Calculated properties

Calculations on NiAs-type platinum monobismuthide (space group P63/mmc, No. 194) with r2SCAN + Boltzmann transport with electron-phonon scattering (remark: this method missed its lab check) yield an a-axis phonon-limited resistivity at 295 K of 10.2 micro-ohm cm, a ρ_c(295 K), phonon-limited of 15.0 micro-ohm cm, a phonon-limited ρ (295 K, from direction-averaged σ) of 11.4 micro-ohm cm and a carrier mean free path of the electrons at 295 K, as the ρλ product over the electron-phonon resistivity of 8.65 nm.
With PBEsol + Boltzmann transport with electron-phonon scattering, we obtain for hcp hafnium (space group P63/mmc, No. 194) an a-axis phonon-limited resistivity at 295 K of 30.0 micro-ohm cm, a ρ_c(295 K), phonon-limited of 27.2 micro-ohm cm, a phonon-limited ρ (295 K, from direction-averaged σ) of 29.0 micro-ohm cm and a carrier mean free path of the electrons at 295 K, as the ρλ product over the electron-phonon resistivity of 4.68 nm.
Calculations on L21 AlCu2Zr with PBEsol + Boltzmann transport with electron-phonon scattering (remark: the same calculation in r2SCAN missed its lab check) yield an intrinsic (phonon-limited) resistivity ρ at 295 K of 17.4 micro-ohm cm and a carrier mean free path of the electrons at 295 K, as the ρλ product over the electron-phonon resistivity of 6.95 nm.
Calculations on cubic Al2IrLi (space group Fm-3m, No. 225) with r2SCAN + Boltzmann transport (remark: this method missed its lab check) yield an intrinsic (phonon-limited) resistivity ρ at 295 K of 9.72 micro-ohm cm, an intrinsic (phonon-limited) resistivity ρ at 373 K of 12.7 micro-ohm cm and an intrinsic (phonon-limited) resistivity ρ at 673 K of 23.7 micro-ohm cm.
With RPBE + Boltzmann transport with electron-phonon scattering, we obtain for AlB2-type yttrium diboride (remark: the same calculation in r2SCAN missed its lab check) an a-axis phonon-limited resistivity at 295 K of 13.1 micro-ohm cm, a ρ_c(295 K), phonon-limited of 14.9 micro-ohm cm, a phonon-limited ρ (295 K, from direction-averaged σ) of 13.6 micro-ohm cm and a carrier mean free path of the electrons at 295 K, as the ρλ product over the electron-phonon resistivity of 8.77 nm.
Calculations on CrB-type nickel monoboride (axes a < c < b) with RPBE + Boltzmann transport with electron-phonon scattering (remark: the same calculation in r2SCAN missed its lab check) yield an a-axis phonon-limited resistivity at 295 K of 13.4 micro-ohm cm, an electron-phonon resistivity at 295 K along [010] of 10.7 micro-ohm cm, a ρ_c(295 K), phonon-limited of 9.46 micro-ohm cm, a phonon-limited ρ (295 K, from direction-averaged σ) of 10.9 micro-ohm cm and a carrier mean free path of the electrons at 295 K, as the ρλ product over the electron-phonon resistivity of 10.4 nm.
With r2SCAN + SOC + Boltzmann transport, we obtain for LuGe2 (space group Cmcm) (remark: the same calculation in r2SCAN missed its lab check) an a-axis phonon-limited resistivity at 295 K of 22.6 micro-ohm cm, an electron-phonon resistivity at 295 K along [010] of 47.1 micro-ohm cm, a ρ_c(295 K), phonon-limited of 16.7 micro-ohm cm and an average electrical resistivity over crystal directions at 295 K, phonon scattering only of 23.9 micro-ohm cm.
Calculations on PtCu3 (space group Pm-3m) with r2SCAN + SOC + Boltzmann transport (remark: the same calculation in r2SCAN missed its lab check) yield an intrinsic (phonon-limited) resistivity ρ at 295 K of 4.05 micro-ohm cm, an intrinsic (phonon-limited) resistivity ρ at 373 K of 5.08 micro-ohm cm and an intrinsic (phonon-limited) resistivity ρ at 673 K of 8.82 micro-ohm cm.